{"formula": "amorphous Ga2O3 (a-Ga2O3)", "case": "Ga atom (neighbours O at 1.78, 1.89 and 1.92 Å; nearest metal Ga at 2.97 Å; 1.65 Å from the defect) with the most spin in its sphere at an O vacancy (charge +1; the missing O was bonded to 4 Ga; nearest metals Ga at 1.7 Å, Ga at 2.1 Å, Ga at 2.2 Å, Ga at 2.3 Å and Ga at 3.3 Å)", "xc": "LAK on r²SCAN geometries", "remark": "not checked against measurements; a learned potential made the glass; the isotropic part lacks core polarization; this form is never the stable one in HSE06", "⁶⁹Ga isotropic HFC constant [MHz]": 2861, "⁶⁹Ga principal HFCC (smallest in magnitude) [MHz]": 2779, "⁶⁹Ga hyperfine principal value (intermediate in magnitude) [MHz]": 2780, "⁶⁹Ga hyperfine principal value (largest in magnitude) [MHz]": 3024}
{"formula": "amorphous Ga-Zn mixed oxide with a molar Ga-to-Zn ratio of 5:1", "case": "Ga atom (neighbours O at 1.88, 1.89, 1.92, 2.02 and 2.30 Å; H at 1.90 Å; nearest metal Zn at 2.84 Å; 1.9 Å from the defect) at an O vacancy holding one H (charge 0; as H on metal; the missing O was bonded to 3 Ga; nearest metals Ga at 1.8 Å, Ga at 2.0 Å, Ga at 2.1 Å, Ga at 3.2 Å and Ga at 3.4 Å)", "xc": "LAK on r²SCAN geometries", "remark": "not checked against measurements; a learned potential made the glass; it may ionize in a larger cell; the isotropic part lacks core polarization; this form is never the stable one in HSE06", "⁶⁹Ga isotropic HFC constant [MHz]": 96.0, "⁶⁹Ga principal HFCC (smallest in magnitude) [MHz]": 90.0, "⁶⁹Ga hyperfine principal value (intermediate in magnitude) [MHz]": 91.0, "⁶⁹Ga hyperfine principal value (largest in magnitude) [MHz]": 106}
{"formula": "InGaZnO4 in a low-density amorphous state at 4.75 g/cm³", "case": "Ga atom (neighbours O at 1.81, 1.84 and 1.85 Å; H at 1.82 Å; nearest metal Zn at 3.17 Å; 1.82 Å from the defect) with the most spin in its sphere at an O vacancy holding two H (charge +1; as H2; the missing O was bonded to 2 In, 1 Ga and 1 Zn; nearest metals Zn at 2.2 Å, Ga at 2.3 Å, In at 2.6 Å, In at 2.6 Å and Ga at 3.2 Å)", "xc": "LAK on r²SCAN geometries", "remark": "not checked against measurements; a learned potential made the glass; the isotropic part lacks core polarization; this form is never the stable one in HSE06", "⁶⁹Ga isotropic HFC constant [MHz]": 1507, "⁶⁹Ga principal HFCC (smallest in magnitude) [MHz]": 1433, "⁶⁹Ga hyperfine principal value (intermediate in magnitude) [MHz]": 1436, "⁶⁹Ga hyperfine principal value (largest in magnitude) [MHz]": 1653}